{"formula": "MoRu₂Cu", "sg": "P4/mmm, no. 123", "xc": "DFT-r2SCAN", "maximum on-site magnetic moment [μB]": 0.46, "μ_0M [T]": 0.18, "modulus of the electron spin polarization P(E_F) [%]": 13, "ferromagnetic stabilization energy relative to the lowest competing magnetic order [meV per magnetic atom]": 17.8}
{"formula": "CoPd₂CuGe₂", "sg": "C2/m, no. 12", "xc": "DFT-r2SCAN", "total magnetic moment per atom [μ_B/atom]": 0.0}
{"formula": "AgCo₂InTe₆", "sg": "P2₁, no. 4", "case": "NSP calculation", "xc": "r2SCAN+rVV10", "crystallographic density D_x [g cm⁻³]": 6.89, "cohesive energy [eV atom⁻¹]": 3.25, "total density of states (TDOS) at E_F [per eV per atom]": 0.534}
{"formula": "MnRhAl₂", "sg": "P4/mmm, no. 123", "xc": "DFT-r2SCAN", "ΔE_f [eV atom⁻¹]": -0.7}
{"formula": "Rb₂NiAs₂", "sg": "Cmcm, no. 63", "xc": "DFT-r2SCAN", "volume per atom [Å3/atom]": 29}
{"formula": "CuAl₃O₆", "sg": "P3̄m1, no. 164", "xc": "DFT-r2SCAN", "remark": "the magnetic order is undecided", "total magnetic moment per atom [μ_B/atom]": 0.2}
{"formula": "(011̄2)-oriented YScO₂ surface", "sg": "R3̄m, no. 166", "xc": "DFT-r2SCAN", "work function [eV]": 2.8}
{"formula": "V₃AlBi", "sg": "I4/mmm, no. 139", "xc": "r2SCAN+rVV10", "crystallographic density D_x [g cm⁻³]": 7.32, "energy relative to competing phases [meV per atom]": 80, "cohesive energy [eV atom⁻¹]": 4.35, "total density of states (TDOS) at E_F [per eV per atom]": 0.51}
{"formula": "Ca3Sc", "sg": "I-43m", "xc": "DFT-r2SCAN", "volume per atom [Å3/atom]": 38}
{"formula": "Te₂Se₂O₃", "sg": "P2₁2₁2₁, no. 19", "xc": "r2SCAN+rVV10", "ΔE_f [eV atom⁻¹]": -0.6}
{"formula": "CuTiO₂", "sg": "P1̄, no. 2", "xc": "r2SCAN+U", "ΔE_f [eV atom⁻¹]": -2.2}
{"formula": "NiMnS₂", "sg": "P1̄, no. 2", "xc": "r2SCAN+rVV10", "total magnetic moment per atom [μ_B/atom]": 0.0}